Calculated properties

Task: estimate the r2SCAN+rVV10 result for the ZnCdAgTe₃ (10-18) surface in #164.
Answer: γ_surf 0.30 J m⁻²

Task: estimate the r2SCAN+rVV10 result for the Bi₃NaO₈ (011) surface in #65.
Answer: γ_surf 0.79 J m⁻²

Task: estimate the r2SCAN+rVV10 result for the La₃GeC (110) surface in #221 (remark: perhaps lowered by a distortion).
Answer: γ_surf 0.81 J m⁻²

Q: What does DFT-r2SCAN give for the In₄Au₄Ba (211) surface in #137?
A: The γ_surf is 0.64 J m⁻².

Task: estimate the DFT-r2SCAN result for the Ga₃FeZn₈O₉N₃ (100) surface in #1.
Answer: γ_surf 1.11 J m⁻²

Task: estimate the DFT-r2SCAN result for the Ga₂CuMg (111) surface in #123 (remark: perhaps lowered by a distortion).
Answer: γ_surf 0.63 J m⁻²

Q: What does DFT-r2SCAN give for the Mn₂GeC (20-21) surface in #194?
A: The γ_surf is 1.43 J m⁻².

Task: estimate the DFT-r2SCAN result for the GaCo₃Ta₃SiAs (310) surface in #20 (no spin).
Answer: γ_surf 2.79 J m⁻²

Task: estimate the DFT-r2SCAN result for the GaZnMgBr₇ (021) surface in #9.
Answer: γ_surf 0.12 J m⁻²

Q: What does DFT-r2SCAN give for the Ag₂ZrSe₂O₆F₂ (021) surface in #64?
A: The γ_surf is 0.32 J m⁻².

Task: estimate the r2SCAN+rVV10 result for the AlTbCaTe₄ (121) surface in #62 (remark: perhaps lowered by a distortion).
Answer: γ_surf 0.63 J m⁻²

Q: What does r2SCAN+rVV10 give for the (120) surface of SnS2 in Pnma?
A: The γ_surf is 0.48 J m⁻².